Simulation summary

- TiHf2GeO8 in P2/m: r2SCAN meta-GGA a 4.674 angstrom, lattice constant b 3.078 angstrom, unit-cell parameter c 9.352 angstrom
- chalcopyrite CuBSe2 in I-42d, Zn substituting for B, 1 in 8: HSE06 hybrid DFT (remark: doubtful: it includes the strain energy of another functional's geometry) energy of substitution -0.40 eV